Relaxed structures from a DFT study of B on Be's site next to F on O's site in BeO (P63mc)

They can include metastable forms, forms that only their symmetry keeps from distorting, and reference structures, such as a clean host or a free molecule. Many lattices were held, and may come from another functional. Learned potentials proposed many of the starting structures, and made any amorphous part.

A supercell with the defect (1 B, 51 Be, 1 F and 51 O atoms), relaxed in r2SCAN:
104
Lattice="2.6907 -9.321 0 -9.4176 2.3303 0 0 -4.6605 -8.7411" pbc="T T T"
Be -4.029 -10.088 -8.738
Be -1.351 -10.061 -8.734
Be 1.362 -10.036 -8.736
Be -2.704 -7.753 -8.739
Be -0.011 -7.727 -8.687
Be -6.7 -5.4 -8.712
Be -8.064 -3.09 -8.738
O 0.004 -12.408 -7.132
O -6.725 -10.095 -7.097
O -4.037 -10.103 -7.084
O -1.345 -10.1 -7.091
O 1.342 -10.09 -7.097
O -5.378 -7.765 -7.097
O -2.705 -7.764 -7.079
O -0.012 -7.759 -7.063
O -6.704 -5.428 -7.067
O -4.029 -5.428 -7.097
O -1.355 -5.423 -7.106
O -8.067 -3.107 -7.091
O -5.371 -3.102 -7.097
Be 0.001 -10.873 -6.557
Be -6.724 -8.534 -6.569
Be -1.365 -8.549 -6.565
Be 1.358 -8.536 -6.572
Be -5.367 -6.213 -6.554
Be -2.694 -6.212 -6.558
Be -0.01 -6.202 -6.58
Be -6.713 -3.882 -6.554
Be -4.026 -3.875 -6.563
Be -1.35 -3.874 -6.565
Be -2.697 -10.879 -6.547
Be -4.045 -8.553 -6.547
Be -8.075 -1.562 -6.543
O -0.025 -6.25 -4.958
O -0.002 -10.883 -4.906
O -4.048 -8.573 -4.894
O -1.358 -8.569 -4.911
O -6.728 -8.521 -4.939
O 1.345 -8.544 -4.912
O -5.362 -6.222 -4.909
O -2.689 -6.231 -4.908
O -6.713 -3.906 -4.92
O -4.026 -3.889 -4.911
O -1.343 -3.895 -4.913
O -8.098 -1.596 -4.885
O -5.398 -1.572 -4.898
Be -0.013 -7.788 -4.505
Be -1.363 -10.132 -4.37
Be 1.341 -10.104 -4.382
Be -5.376 -7.771 -4.372
Be -2.707 -7.79 -4.376
Be -6.705 -5.454 -4.38
Be -1.333 -5.464 -4.392
Be -4.019 -5.441 -4.371
Be -8.089 -3.194 -4.391
Be -5.381 -3.126 -4.367
Be -0.007 -3.076 -4.388
Be -2.677 -3.125 -4.342
Be -6.767 -0.821 -4.329
F -0.043 -7.991 -2.798
O -1.278 -5.55 -2.751
O -8.138 -3.541 -2.829
O -0.034 -2.891 -2.789
O 1.323 -10.069 -2.727
O -5.355 -7.751 -2.719
O -2.694 -7.814 -2.724
O -6.675 -5.514 -2.726
O -3.986 -5.451 -2.721
O -5.403 -3.151 -2.72
O -2.675 -3.126 -2.714
O -6.801 -0.839 -2.686
O -4.077 -0.827 -2.719
Be -4.063 -8.59 -2.184
Be -1.446 -8.644 -2.171
Be 1.426 -8.584 -2.18
Be -5.322 -6.225 -2.185
Be -2.647 -6.249 -2.184
Be -6.735 -3.966 -2.195
Be -4.001 -3.892 -2.189
Be -5.448 -1.604 -2.179
Be -2.694 -1.594 -2.192
Be -0.007 -1.463 -2.192
Be -1.108 -3.928 -2.122
B 0.128 -5.429 -2.043
Be -8.357 -1.478 -2.028
O -1.338 -8.535 -0.563
O 1.342 -8.517 -0.569
O 0.013 -6.151 -0.617
O -5.369 -6.199 -0.531
O -2.672 -6.201 -0.537
O -6.736 -3.866 -0.542
O -4.037 -3.88 -0.532
O -1.359 -3.842 -0.476
O -5.38 -1.548 -0.526
O -2.695 -1.541 -0.538
O -0.005 -1.513 -0.527
O -6.712 0.8 -0.53
O -8.047 -1.454 -0.413
Be 0.004 -7.736 -0.06
Be -2.684 -7.748 -0.001
Be -6.718 -5.418 -0.001
Be -5.379 -3.101 -0.006
Be -4.032 -0.778 -0.003
Be -1.357 -0.761 -0.007

A supercell with the defect (1 B, 51 Be, 1 F and 51 O atoms), relaxed in HSE06:
104
Lattice="2.6907 -9.321 0 -9.4176 2.3303 0 0 -4.6605 -8.7411" pbc="T T T"
Be -4.029 -10.087 -8.739
Be -1.353 -10.059 -8.732
Be 1.363 -10.037 -8.735
Be -2.705 -7.751 -8.738
Be -0.01 -7.728 -8.689
Be -6.699 -5.4 -8.713
Be -8.064 -3.091 -8.739
O 0.004 -12.407 -7.133
O -6.726 -10.095 -7.097
O -4.037 -10.102 -7.085
O -1.345 -10.1 -7.091
O 1.342 -10.091 -7.098
O -5.379 -7.764 -7.097
O -2.705 -7.763 -7.079
O -0.01 -7.759 -7.063
O -6.704 -5.427 -7.069
O -4.028 -5.427 -7.097
O -1.354 -5.424 -7.105
O -8.068 -3.107 -7.092
O -5.372 -3.102 -7.097
Be 0.001 -10.873 -6.557
Be -6.724 -8.534 -6.57
Be -1.365 -8.548 -6.566
Be 1.359 -8.537 -6.572
Be -5.367 -6.212 -6.554
Be -2.693 -6.211 -6.558
Be -0.009 -6.202 -6.579
Be -6.714 -3.881 -6.554
Be -4.026 -3.875 -6.563
Be -1.349 -3.874 -6.564
Be -2.697 -10.878 -6.548
Be -4.045 -8.552 -6.548
Be -8.075 -1.561 -6.544
O -0.023 -6.25 -4.955
O -0.001 -10.884 -4.907
O -4.048 -8.571 -4.896
O -1.359 -8.569 -4.912
O -6.728 -8.522 -4.939
O 1.346 -8.546 -4.915
O -5.363 -6.221 -4.909
O -2.688 -6.23 -4.907
O -6.715 -3.904 -4.919
O -4.027 -3.889 -4.911
O -1.343 -3.896 -4.912
O -8.097 -1.594 -4.887
O -5.398 -1.572 -4.899
Be -0.012 -7.79 -4.507
Be -1.363 -10.133 -4.371
Be 1.342 -10.105 -4.383
Be -5.377 -7.771 -4.373
Be -2.707 -7.789 -4.377
Be -6.706 -5.452 -4.381
Be -1.332 -5.464 -4.39
Be -4.019 -5.44 -4.371
Be -8.09 -3.189 -4.388
Be -5.382 -3.126 -4.367
Be -0.006 -3.077 -4.389
Be -2.678 -3.124 -4.34
Be -6.765 -0.819 -4.33
F -0.039 -7.995 -2.802
O -8.138 -3.51 -2.818
O -0.028 -2.895 -2.79
O 1.325 -10.072 -2.728
O -2.694 -7.812 -2.724
O -5.356 -7.749 -2.719
O -1.276 -5.555 -2.747
O -6.68 -5.509 -2.726
O -3.988 -5.45 -2.721
O -5.404 -3.15 -2.72
O -2.679 -3.124 -2.715
O -6.796 -0.834 -2.688
O -4.075 -0.826 -2.72
Be -4.062 -8.59 -2.185
Be -1.445 -8.644 -2.173
Be 1.426 -8.587 -2.18
Be -5.325 -6.223 -2.185
Be -2.65 -6.249 -2.184
Be -6.738 -3.961 -2.194
Be -4.002 -3.89 -2.189
Be -5.446 -1.601 -2.181
Be -2.694 -1.596 -2.193
Be -0.005 -1.465 -2.192
Be -1.086 -3.936 -2.11
B 0.108 -5.437 -2.03
Be -8.359 -1.488 -2.03
O -1.338 -8.535 -0.563
O 1.342 -8.518 -0.568
O 0.012 -6.149 -0.621
O -5.371 -6.199 -0.532
O -2.673 -6.201 -0.536
O -6.736 -3.868 -0.541
O -4.038 -3.879 -0.532
O -1.361 -3.84 -0.471
O -5.38 -1.547 -0.527
O -2.695 -1.54 -0.538
O -0.004 -1.515 -0.528
O -6.712 0.8 -0.53
O -8.046 -1.459 -0.418
Be 0.004 -7.738 -0.058
Be -2.685 -7.748 -0.002
Be -6.718 -5.419 -0.001
Be -5.379 -3.101 -0.007
Be -4.032 -0.777 -0.003
Be -1.356 -0.762 -0.007

A supercell with the defect (1 B, 51 Be, 1 F and 51 O atoms), relaxed in PBEsol:
104
Lattice="2.6907 -9.321 0 -9.4176 2.3303 0 0 -4.6605 -8.7411" pbc="T T T"
Be -4.029 -10.087 -8.737
Be -1.352 -10.058 -8.733
Be -2.708 -7.749 -8.734
Be -0.011 -7.728 -8.693
Be -6.697 -5.399 -8.711
Be -8.063 -3.091 -8.739
O 0.004 -12.407 -7.133
O -6.725 -10.095 -7.097
O -4.037 -10.102 -7.085
O -1.345 -10.1 -7.09
O 1.341 -10.091 -7.099
O -5.378 -7.764 -7.097
O -2.706 -7.762 -7.077
O -0.011 -7.759 -7.063
O -6.703 -5.427 -7.067
O -4.028 -5.426 -7.097
O -1.354 -5.423 -7.106
O -8.067 -3.107 -7.093
O -5.371 -3.101 -7.097
Be 0.001 -10.872 -6.556
Be -6.725 -8.533 -6.572
Be -1.364 -8.548 -6.565
Be 1.358 -8.536 -6.573
Be -5.366 -6.212 -6.553
Be -2.693 -6.211 -6.557
Be -0.009 -6.201 -6.582
Be -6.714 -3.88 -6.554
Be -4.025 -3.874 -6.562
Be -1.349 -3.873 -6.565
Be -2.696 -10.877 -6.547
Be -4.046 -8.552 -6.546
Be -8.075 -1.561 -6.544
O -0.023 -6.248 -4.958
O -0.001 -10.885 -4.906
O -4.049 -8.574 -4.895
O -1.359 -8.57 -4.91
O -6.728 -8.521 -4.941
O 1.347 -8.545 -4.913
O -5.362 -6.221 -4.909
O -2.689 -6.231 -4.907
O -6.713 -3.903 -4.918
O -4.025 -3.888 -4.91
O -1.342 -3.897 -4.914
O -8.097 -1.595 -4.888
O -5.398 -1.571 -4.898
Be -0.011 -7.786 -4.501
Be -1.362 -10.133 -4.37
Be 1.343 -10.105 -4.382
Be -5.378 -7.772 -4.372
Be -2.707 -7.79 -4.376
Be -6.705 -5.452 -4.38
Be -1.332 -5.464 -4.391
Be -4.019 -5.441 -4.37
Be -8.089 -3.187 -4.39
Be -5.38 -3.126 -4.366
Be -0.005 -3.077 -4.391
Be -2.675 -3.125 -4.341
Be -6.765 -0.82 -4.331
F -0.042 -7.984 -2.798
O -8.14 -3.523 -2.822
O -0.029 -2.892 -2.793
O 1.322 -10.069 -2.728
O -2.698 -7.817 -2.724
O -5.354 -7.75 -2.719
O -1.276 -5.564 -2.75
O -6.675 -5.509 -2.727
O -3.985 -5.451 -2.721
O -5.398 -3.151 -2.719
O -2.666 -3.132 -2.71
O -6.801 -0.842 -2.687
O -4.073 -0.83 -2.72
Be -4.063 -8.594 -2.184
Be -1.444 -8.644 -2.172
Be 1.423 -8.579 -2.182
Be -2.65 -6.253 -2.183
Be -5.322 -6.223 -2.183
Be -6.734 -3.96 -2.193
Be -4 -3.892 -2.187
Be -5.445 -1.603 -2.18
Be -2.691 -1.596 -2.192
Be -0.005 -1.46 -2.19
Be -1.105 -3.927 -2.118
B 0.105 -5.438 -2.031
Be -8.353 -1.491 -2.036
O -1.338 -8.535 -0.562
O 1.342 -8.516 -0.568
O 0.009 -6.153 -0.622
O -5.371 -6.199 -0.532
O -2.673 -6.201 -0.537
O -6.736 -3.866 -0.542
O -4.039 -3.879 -0.532
O -1.364 -3.838 -0.471
O -5.379 -1.546 -0.527
O -2.695 -1.539 -0.538
O -0.004 -1.514 -0.529
O -6.712 0.8 -0.531
O -8.046 -1.456 -0.418
Be 0.003 -7.736 -0.057
Be -2.684 -7.748 -0.001
Be -6.719 -5.418 -0.002
Be 1.36 -5.374 0.001
Be -5.38 -3.1 -0.006
Be -4.032 -0.776 -0.002
Be -1.357 -0.76 -0.007

A supercell with the defect (1 B, 51 Be, 1 F and 51 O atoms), relaxed in RPBE:
104
Lattice="2.6907 -9.321 0 -9.4176 2.3303 0 0 -4.6605 -8.7411" pbc="T T T"
Be -1.362 -10.053 -8.727
Be 1.36 -10.051 -8.733
Be -2.716 -7.742 -8.726
Be 0 -7.741 -8.703
Be -6.701 -5.409 -8.727
O 0.005 -12.411 -7.13
O -6.726 -10.095 -7.099
O -4.035 -10.098 -7.09
O -1.344 -10.101 -7.087
O 1.339 -10.095 -7.098
O -5.38 -7.761 -7.099
O -2.708 -7.759 -7.071
O -0.002 -7.759 -7.065
O -6.707 -5.426 -7.075
O -4.029 -5.424 -7.097
O -1.349 -5.428 -7.103
O -8.065 -3.103 -7.097
O -5.372 -3.101 -7.097
Be 0.001 -10.876 -6.553
Be -6.724 -8.534 -6.574
Be -1.361 -8.544 -6.568
Be 1.36 -8.539 -6.573
Be -5.369 -6.209 -6.556
Be -2.694 -6.209 -6.556
Be 0.001 -6.202 -6.58
Be -6.716 -3.878 -6.557
Be -4.026 -3.874 -6.56
Be -1.347 -3.878 -6.563
Be -8.071 -1.555 -6.553
Be -2.696 -10.876 -6.548
Be -4.046 -8.548 -6.548
O 0.005 -10.888 -4.905
O -4.048 -8.565 -4.9
O -1.352 -8.564 -4.909
O -6.726 -8.518 -4.945
O 1.35 -8.546 -4.914
O -5.367 -6.213 -4.909
O -2.691 -6.229 -4.912
O -0.001 -6.243 -4.945
O -6.718 -3.891 -4.912
O -4.023 -3.885 -4.909
O -1.337 -3.904 -4.912
O -8.087 -1.579 -4.905
O -5.391 -1.566 -4.902
Be -0.005 -7.785 -4.506
Be -1.353 -10.13 -4.372
Be 1.348 -10.106 -4.382
Be -5.378 -7.766 -4.375
Be -2.707 -7.787 -4.377
Be -1.332 -5.475 -4.392
Be -6.71 -5.441 -4.382
Be -4.021 -5.438 -4.371
Be -8.083 -3.147 -4.391
Be -5.375 -3.119 -4.366
Be 0 -3.076 -4.401
Be -2.667 -3.13 -4.335
Be -6.754 -0.806 -4.334
F -0.013 -7.955 -2.792
O -1.296 -5.64 -2.772
O -8.116 -3.315 -2.772
O 0.002 -2.912 -2.808
O 1.334 -10.077 -2.728
O -2.703 -7.823 -2.726
O -5.359 -7.738 -2.723
O -6.706 -5.472 -2.727
O -3.996 -5.448 -2.722
O -5.39 -3.141 -2.718
O -2.653 -3.138 -2.706
O -6.771 -0.825 -2.701
O -4.054 -0.822 -2.722
Be -4.066 -8.597 -2.191
Be -1.442 -8.637 -2.174
Be 1.425 -8.589 -2.175
Be -2.669 -6.264 -2.185
Be -5.338 -6.209 -2.188
Be -6.734 -3.924 -2.185
Be -3.993 -3.889 -2.187
Be -5.433 -1.589 -2.187
Be -2.682 -1.599 -2.191
Be 0.01 -1.479 -2.196
Be -1.068 -3.915 -2.078
Be -8.346 -1.586 -2.079
B 0.002 -5.437 -1.998
O -1.34 -8.534 -0.564
O 1.343 -8.524 -0.564
O -0.001 -6.17 -0.614
O -5.375 -6.199 -0.537
O -2.679 -6.202 -0.537
O -6.736 -3.871 -0.537
O -4.041 -3.877 -0.531
O -5.376 -1.546 -0.532
O -2.694 -1.536 -0.537
O 0.001 -1.526 -0.534
O -6.716 0.795 -0.534
O -1.377 -3.826 -0.445
O -8.04 -1.492 -0.445
Be 0 -7.749 -0.051
Be -2.688 -7.75 -0.002
Be -6.72 -5.422 -0.002
Be -4.032 -5.425 0
Be -5.38 -3.099 -0.007
Be -4.033 -0.774 -0.004
Be -1.351 -0.769 -0.006
Be -8.063 1.567 -0.004
